Calculated properties

GGA-PBEsol predicts that Au_5/Si(100)-p(2×2), clean, asymmetric dimers (lowest total energy among the structures sampled, no cluster-surface reaction) (remark: the same calculation in r2SCAN+rVV10 missed its lab check) has an E_form per atom (vs. bulk metal) of -0.05 eV and an average binding energy per atom of the supported cluster, free-atom reference (positive = bound) of 3.78 eV.